First-principles data

formula & symmetry & case & method & density of states within about 0.2 eV of the Fermi level [states/eV per atom] \\
\hline
TiNb3C2N2 (100) & I4/mmm & d_slab = 4.4 Å & optB88-vdW & 0.485 \\
Mg3LaY2Ir3 (010) & Amm2 & d_slab = 12.5 Å & r²SCAN & 0.445 \\
Ni2AuGa & Pmma & - & HSE & 0.368 \\
RuRh4Pt4 & - & (100) film, film thickness ~8 Å, plane indexed on the ordered lattice & HSE & 0.816 \\